First-principles data

a (11-20) slab in vacuum with 10 cation layers cleaved from bulk wurtzite AlN (space group P6_3mc) (biaxially strained by +2%, no adsorbates) was studied in LDA on r2SCAN+rVV10 geometries (remark: not checked against measurements), where its surface energy (mean of both faces, relative to the equally strained crystal) equals 2.4 J/m², its energy relative to the bulk wurtzite (P63mc) phase without strain equals 448.6 meV per cation, its energy of the equally strained crystal that it was cut from relative to the bulk wurtzite (P63mc) phase without strain equals 27.2 meV per cation and its magnitude of the difference between its faces' vacuum levels equals 0.00 eV. Within r2SCAN on r2SCAN+rVV10 geometries, a free-standing (001) slab of antipolar orthorhombic (Pbca) HfO2 with 6 cation layers (bare slab, Miller indices for a 10.0 × 5.2 × 5.0 Å cell) (remark: not checked against measurements) is found to have a surface energy (mean of both faces) of 1.9 J/m², an energy relative to the bulk monoclinic (P21/c) phase of 565.1 meV per cation, an energy of the crystal that it was cut from relative to the bulk monoclinic (P21/c) phase of 44.1 meV per cation and a magnitude of the difference between its faces' vacuum levels of 0.00 eV. a free-standing ZrO2 slab (parent phase: polar orthorhombic Pca21, orientation: (011), cation layers: 8) (P ∥ c, Cl⁻(ads) on the P+ face and H⁺(ads) on the P− face, 1 of each per 38 Å² cell) was studied in one-shot HSE06 on r2SCAN+rVV10 orbitals and geometries (remark: not checked against measurements), where its surface energy (mean of both faces, relative to the crystal and free HCl at 0 K) equals 1.0 J/m², its energy relative to the bulk monoclinic (P21/c) phase and free HCl at 0 K equals 346.6 meV per cation and its energy of the crystal that it was cut from relative to the bulk monoclinic (P21/c) phase equals 62.4 meV per cation. Within r2SCAN+rVV10//rev-vdW-DF2, a (110)-oriented CoSi surface [P213, cubic] (outer planes as cut: Si/CoSi/Co/Co at depths of 0.0/0.6/1.2/1.5 Å) (remark: not checked against measurements) is found to have a surface energy of 2.4 J/m². a free-standing Hf0.5Zr0.5O2 slab (parent phase: polar orthorhombic Pca21, orientation: (011), cation layers: 8) (P along c, Hf and Zr ordered on alternate planes, adsorption of 1 × (Cl⁻ on the positive side, H⁺ on the negative side) per 37 Å²) was studied in LDA on r2SCAN+rVV10 geometries (remark: not checked against measurements), where its surface energy (mean of both faces, relative to the crystal and free HCl at 0 K) equals 1.2 J/m², its energy relative to the bulk monoclinic (P21/c) phase and free HCl at 0 K equals 387.7 meV per cation and its energy of the crystal that it was cut from relative to the bulk monoclinic (P21/c) phase equals 43.3 meV per cation. a (10-11)-oriented TaSi2 surface [P6422, hexagonal] (outer planes as cut: TaSi/Ta/TaSi/Si at depths of 0.0/0.6/1.2/1.7 Å) was studied in optB88-vdW//rev-vdW-DF2 (remark: not checked against measurements), where its surface energy (at mid-range chemical potentials) equals 2.6 J/m². a free-standing (100) film of 6 cation layers cut from rutile (P42/mnm) TiO2 (2×2 cell, with 3 HF taken up on each face per 54 Å² cell) was studied in r2SCAN on r2SCAN+rVV10 geometries (remark: not checked against measurements), where its surface energy (mean of both faces, relative to the crystal and free HF at 0 K) equals -0.3 J/m² and its energy change from the bare film (per HF taken up, negative if favorable) equals -1.399 eV. a (201)-oriented RhSi surface [Pnma, orthorhombic] (outer planes as cut: Si/Si/Rh/RhSi at depths of 0.0/0.4/0.7/1.0 Å, axes: 5.6 × 3.1 × 6.4 Å) was studied in RPBE//rev-vdW-DF2 (remark: not checked against measurements), where its surface energy (at mid-range chemical potentials) equals 2.1 J/m². a (110)-oriented IrSi surface [Pnma, orthorhombic] (outer planes as cut: Ir2/Si/Si/Ir2 at depths of 0.0/0.5/0.9/1.4 Å, axes: 5.6 × 3.3 × 6.3 Å) was studied in r2SCAN+rVV10//rev-vdW-DF2 (remark: not checked against measurements), where its surface energy (at mid-range chemical potentials) equals 2.8 J/m². a free-standing α-Al2O3(0001) thin film (corundum, R-3c, 6 cation layers) (bare slab, Miller indices for a 4.8 × 4.8 × 13.0 Å cell) was studied in one-shot HSE06 on r2SCAN+rVV10 orbitals and geometries (remark: not checked against measurements), where its surface energy (mean of both faces) equals 1.7 J/m² and its energy relative to the bulk α (corundum, R-3c) phase equals 354.7 meV per cation. Within LDA on r2SCAN+rVV10 geometries, a free-standing rock-salt (Fm-3m) MgO(100) slab with 8 cation layers (2×2 slab, coverage of 4 H2O per 35 Å² on each face) (remark: the same calculation in r2SCAN+rVV10 missed its lab check) is found to have a surface energy (mean of both faces, relative to the crystal and free H2O at 0 K) of -1.0 J/m² and an energy change from the bare film (per H2O taken up, negative if favorable) of -1.189 eV. a free-standing α-Ga2O3(0001) thin film (corundum, R-3c, 6 cation layers) (planes indexed using lattice constants 5.0, 5.0, 13.4 Å, after adsorption of 1 HF on each face of the 22 Å² cell) was studied in PBEsol on r2SCAN+rVV10 geometries (remark: not checked against measurements), where its surface energy (mean of both faces, relative to the crystal and free HF at 0 K) equals 0.1 J/m², its energy relative to the bulk β (C2/m) phase and free HF at 0 K equals 51.7 meV per cation, its energy of the crystal that it was cut from relative to the bulk β (C2/m) phase equals 24.7 meV per cation and its energy change from the bare film (per HF taken up, negative if favorable) equals -1.331 eV. a free-standing (110) film of 5 cation layers cut from zinc blende (F-43m) ZnO (bare slab, Miller indices for a 4.5 × 4.5 × 4.5 Å cell) was studied in PBEsol on r2SCAN+rVV10 geometries (remark: not checked against measurements), where its surface energy (mean of both faces) equals 1.0 J/m², its energy relative to the bulk wurtzite (P63mc) phase equals 393.9 meV per cation, its energy of the crystal that it was cut from relative to the bulk wurtzite (P63mc) phase equals 13.9 meV per cation and its magnitude of the difference between its faces' vacuum levels equals 0.00 eV. a free-standing (01-11) film of 2 cation layers cut from hexagonal (P-3m1) La2O3 (indexed on a 3.9 × 3.9 × 6.1 Å cell, bare) was studied in PBEsol on r2SCAN+rVV10 geometries (remark: not checked against measurements), where its surface energy (mean of both faces) equals 0.7 J/m², its energy relative to the bulk hexagonal (P-3m1) phase equals 589.2 meV per cation and its magnitude of the difference between its faces' vacuum levels equals 0.00 eV. the 6-cation-layer rutile (P42/mnm) SnO2(101) slab in vacuum (with 1 × (2 N in place of 3 O) per side per cell, in-plane cell area 27 Å²) was studied in LDA on r2SCAN+rVV10 geometries (remark: not checked against measurements), where its surface energy (mean of both faces, relative to the crystal and free NH3 and H2O at 0 K) equals 4.1 J/m², its energy relative to the bulk rutile (P42/mnm) phase and free NH3 and H2O at 0 K equals 1146.6 meV per cation, its energy change from the bare film (per 3 O replaced by 2 N, taking up NH3 and giving off H2O, negative if favorable) equals 3.824 eV and its magnitude of the difference between its faces' vacuum levels equals 0.00 eV. a (100)-oriented Mo3Si surface [Pm-3n, cubic] (outer planes as cut: Mo/Mo2Si/Mo/Mo2Si at depths of 0.0/1.2/2.4/3.7 Å) was studied in optB88-vdW//rev-vdW-DF2 (remark: not checked against measurements), where its surface energy (at mid-range chemical potentials) equals 3.0 J/m².